First-principles data

KAg2PSe3S in Cm; r²SCAN+rVV10; mean Bader charge (K) 0.82 e; mean Bader charge (Ag) 0.37 e; mean Bader charge (P) 0.80 e; mean Bader charge (Se) -0.52 e; mean Bader charge (S) -0.79 e
Mn3SbTe3 in P63/m, hexagonal; r²SCAN+rVV10; mean Bader charge (Mn) 0.84 e; mean Bader charge (Sb) -0.42 e; mean Bader charge (Te) -0.70 e
Tl4Y3BiS8 in R-3m, rhombohedral; r²SCAN+rVV10; mean Bader charge (Tl) 0.61 e; mean Bader charge (Y) 2.02 e; mean Bader charge (Bi) 1.37 e; mean Bader charge (S) -1.24 e
MgMn2O4 in Cm, monoclinic; r²SCAN+U; mean Bader charge (Mg) 1.75 e; mean Bader charge (Mn) 1.79 e; mean Bader charge (O) -1.33 e
Ba2Pd4GaGe3 in P-4m2, tetragonal; DFT-r2SCAN; mean Bader charge (Ba) 1.27 e; mean Bader charge (Pd) -0.66 e; mean Bader charge (Ga) 0.27 e; mean Bader charge (Ge) -0.05 e
LiTl2VCl5 in Cmc21, orthorhombic; r²SCAN+U+rVV10; mean Bader charge (Li) 0.90 e; mean Bader charge (Tl) 0.75 e; mean Bader charge (V) 1.44 e; mean Bader charge (Cl) -0.77 e
Pt5AgZn6 in Cmmm; DFT-r2SCAN; mean Bader charge (Pt) -0.72 e; mean Bader charge (Ag) -0.07 e; mean Bader charge (Zn) 0.61 e
Mg2Ni5GeB2 in P4/mbm; DFT-r2SCAN; mean Bader charge (Mg) 1.63 e; mean Bader charge (Ni) -0.42 e; mean Bader charge (Ge) -0.18 e; mean Bader charge (B) -0.48 e
Ni2SnTe in P-6m2; DFT-r2SCAN; mean Bader charge (Ni) -0.17 e; mean Bader charge (Sn) 0.53 e; mean Bader charge (Te) -0.18 e
Gd2Cr2C3 in C2/m, monoclinic; DFT-r2SCAN; mean Bader charge (Gd) 1.57 e; mean Bader charge (Cr) 0.99 e; mean Bader charge (C) -1.71 e
Rb5O2I in Cmcm; r²SCAN+rVV10; mean Bader charge (Rb) 0.76 e; mean Bader charge (O) -1.49 e; mean Bader charge (I) -0.82 e
YNi3Cu9 in C2/m, monoclinic; DFT-r2SCAN; mean Bader charge (Y) 1.79 e; mean Bader charge (Ni) -0.27 e; mean Bader charge (Cu) -0.11 e
Cs2WBr6 in Fm-3m; r²SCAN+U+rVV10; mean Bader charge (Cs) 0.85 e; mean Bader charge (W) 1.85 e; mean Bader charge (Br) -0.59 e
C7H9NO2 in P-1, triclinic; r²SCAN+rVV10; mean Bader charge (C) 0.29 e; mean Bader charge (H) 0.19 e; mean Bader charge (O) -1.19 e; mean Bader charge (N) -1.34 e
Ba2FeTeO6 in C2/m, monoclinic; r²SCAN+U; mean Bader charge (Ba) 1.62 e; mean Bader charge (Fe) 1.46 e; mean Bader charge (Te) 3.37 e; mean Bader charge (O) -1.35 e
CaP6N12H4 in Cmce; DFT-r2SCAN; mean Bader charge (Ca) 1.64 e; mean Bader charge (P) 3.67 e; mean Bader charge (N) -2.12 e; mean Bader charge (H) 0.45 e
AgNiAlF6 in P-31c, trigonal; r²SCAN+U; mean Bader charge (Ag) 0.85 e; mean Bader charge (Ni) 1.49 e; mean Bader charge (Al) 2.63 e; mean Bader charge (F) -0.83 e
SrPdCuZn in R3m, rhombohedral; DFT-r2SCAN; mean Bader charge (Sr) 1.37 e; mean Bader charge (Pd) -1.01 e; mean Bader charge (Cu) -0.39 e; mean Bader charge (Zn) 0.03 e
Sr2ScGaSe5 in Cmc21, orthorhombic; r²SCAN+rVV10; mean Bader charge (Sr) 1.52 e; mean Bader charge (Sc) 1.81 e; mean Bader charge (Ga) 1.05 e; mean Bader charge (Se) -1.18 e
Ba2SbAt in R-3m, rhombohedral; r²SCAN+rVV10; mean Bader charge (Ba) 1.34 e; mean Bader charge (Sb) -1.86 e; mean Bader charge (At) -0.82 e
La2PdGa3Ge4 in P-4m2, tetragonal; DFT-r2SCAN; mean Bader charge (La) 1.56 e; mean Bader charge (Pd) -0.74 e; mean Bader charge (Ga) -0.03 e; mean Bader charge (Ge) -0.57 e
Sc3AsP2 in Pnma, orthorhombic; DFT-r2SCAN; mean Bader charge (Sc) 1.70 e; mean Bader charge (As) -1.64 e; mean Bader charge (P) -1.73 e
CaMgGa in Pnma; DFT-r2SCAN; mean Bader charge (Ca) 1.33 e; mean Bader charge (Mg) 1.28 e; mean Bader charge (Ga) -2.61 e
ZrWMo in Imma, orthorhombic; DFT-r2SCAN; mean Bader charge (Zr) 1.49 e; mean Bader charge (W) -0.89 e; mean Bader charge (Mo) -0.60 e
Pb2ZnNpO6 in P21/c, monoclinic; r²SCAN+U; mean Bader charge (Pb) 1.42 e; mean Bader charge (Zn) 1.41 e; mean Bader charge (Np) 2.75 e; mean Bader charge (O) -1.16 e
Ba2Rh5As4 in Fmmm, orthorhombic; DFT-r2SCAN; mean Bader charge (Ba) 1.31 e; mean Bader charge (Rh) -0.34 e; mean Bader charge (As) -0.23 e
LuInO3 in P63cm; DFT-r2SCAN; mean Bader charge (Lu) 2.23 e; mean Bader charge (In) 1.90 e; mean Bader charge (O) -1.38 e
Ti4Mn2Ga5 in P2/m; DFT-r2SCAN; mean Bader charge (Ti) 1.04 e; mean Bader charge (Mn) -0.39 e; mean Bader charge (Ga) -0.67 e
LiYbBO3 in P21/c, monoclinic; DFT-r2SCAN; mean Bader charge (Li) 0.89 e; mean Bader charge (Yb) 1.66 e; mean Bader charge (B) 2.38 e; mean Bader charge (O) -1.64 e
MnSe in P4/nmm, tetragonal; r²SCAN+rVV10; mean Bader charge (Mn) 1.02 e; mean Bader charge (Se) -1.02 e
Ni2Pd5Pt2 in C2/m, monoclinic; DFT-r2SCAN; mean Bader charge (Ni) 0.45 e; mean Bader charge (Pd) -0.05 e; mean Bader charge (Pt) -0.33 e
Ba2Pd4BiAs3 in P-4m2, tetragonal; DFT-r2SCAN; mean Bader charge (Ba) 1.30 e; mean Bader charge (Pd) -0.38 e; mean Bader charge (Bi) 0.22 e; mean Bader charge (As) -0.43 e